Computed values

gaseous As(tBu)Cl2 (name: (tert-butyl)dichloroarsine) was studied in B2GP-PLYP-D3(BJ)//ωB97X-D3(BJ) (remark: not checked against measurements), where its adiabatic ionization energy equals 8.77 eV, its adiabatic electron affinity equals 1.24 eV and its anion vertical detachment energy equals 2.94 eV.
gaseous TaCl3(NC4H8) (name: trichloro(pyrrolidino)tantalum) was studied in ωB97M-V//ωB97X-D3(BJ) (remark: not checked against measurements), where its adiabatic ionization energy equals 6.33 eV.
gaseous GaF (name: gallium monofluoride) was studied in B2GP-PLYP-D3(BJ)//ωB97X-D3(BJ) (remark: not checked against measurements), where its adiabatic ionization energy equals 10.51 eV.
Within ωB97M-V//ωB97X-D3(BJ), gaseous ZrCl3(PH3) (name: trichloro(phosphine)zirconium) (remark: not checked against measurements) is found to have an adiabatic ionization energy of 6.51 eV.
Within ωB97M-V//ωB97X-D3(BJ), gaseous SiH2(CH2SiMe3) (name: dihydrido(trimethylsilylmethyl)silicon) (remark: not checked against measurements) is found to have an adiabatic ionization energy (the cation is rearranged) of 5.98 eV.
Within r2SCAN-D4//ωB97X-D3(BJ), gaseous AlH2(hmds) (name: (bis(trimethylsilyl)amido)dihydridoaluminium) (remark: not checked against measurements) is found to have an adiabatic ionization energy of 7.84 eV, an adiabatic electron affinity of 0.49 eV and an anion vertical detachment energy of 1.41 eV.
gaseous CoH(chd) (name: (1,3-cyclohexadiene)hydridocobalt) was studied in ωB97M-V//ωB97X-D3(BJ) (remark: not checked against measurements; spin-contaminated), where its adiabatic ionization energy (the cation is rearranged) equals 6.70 eV and its vertical electron affinity equals 0.24 eV.
Within B2GP-PLYP-D3(BJ)//ωB97X-D3(BJ), gaseous TiI (name: titanium monoiodide) (remark: not checked against measurements) is found to have an adiabatic ionization energy of 6.75 eV and an adiabatic electron affinity of 1.28 eV.
Within r2SCAN-D4//ωB97X-D3(BJ), gaseous n-C3F7I (name: heptafluoro-1-iodopropane) is found to have an adiabatic ionization energy of 9.90 eV.
gaseous n-C4H10 (name: butane) was studied in r2SCAN-D4//ωB97X-D3(BJ), where its adiabatic ionization energy equals 9.81 eV.
gaseous CFCl3 (name: trichlorofluoromethane) was studied in r2SCAN-D4//ωB97X-D3(BJ) (remark: not checked against measurements), where its adiabatic ionization energy (the cation is in loosely held pieces) equals 11.06 eV, its adiabatic electron affinity (the anion is much stretched) equals 1.13 eV and its anion vertical detachment energy (the anion is much stretched) equals 2.86 eV.
gaseous BF3(OH2) (name: aquatrifluoroboron) was studied in B2GP-PLYP-D3(BJ)//ωB97X-D3(BJ) (remark: not checked against measurements), where its adiabatic ionization energy (the cation is in loosely held pieces) equals 12.08 eV and its adiabatic electron affinity (the anion is in loosely held pieces) equals 0.15 eV.
gaseous CrOBr (name: bromooxochromium) was studied in ωB97M-V//ωB97X-D3(BJ) (remark: not checked against measurements; a ground state's spin is unsure), where its adiabatic ionization energy equals 9.19 eV.
gaseous Mo(allyl)3 (name: tris(allyl)molybdenum) was studied in PBE0-D3(BJ)//ωB97X-D3(BJ) (remark: not checked against measurements; a ground state's spin is unsure), where its adiabatic ionization energy equals 6.36 eV.
gaseous Ti(NEt2) (name: (diethylamido)titanium) was studied in r2SCAN-D4//ωB97X-D3(BJ) (remark: not checked against measurements; a ground state's spin is unsure), where its adiabatic ionization energy (the cation is rearranged) equals 5.60 eV, its vertical electron affinity equals 0.32 eV and its adiabatic electron affinity equals 0.41 eV.
gaseous LaH (name: lanthanum monohydride) was studied in ωB97M-V//ωB97X-D3(BJ) (remark: not checked against measurements; spin-contaminated), where its adiabatic ionization energy equals 5.48 eV, its vertical electron affinity equals 0.56 eV, its adiabatic electron affinity equals 0.60 eV and its anion vertical detachment energy equals 0.67 eV.